First-principles data

- alpha-PtO2 (space group P-3m1), positive charge carriers (holes): HSE06 + SOC Seebeck coefficient S at T = 900 K and doping concentration 1e+18 cm⁻³ 846 uV/K, Seebeck coefficient S at T = 900 K and doping concentration 1e+19 cm⁻³ 647 uV/K, Seebeck coefficient S at T = 900 K and doping concentration 1e+20 cm⁻³ 449 uV/K, Seebeck coefficient S at T = 900 K and doping concentration 1e+21 cm⁻³ 251 uV/K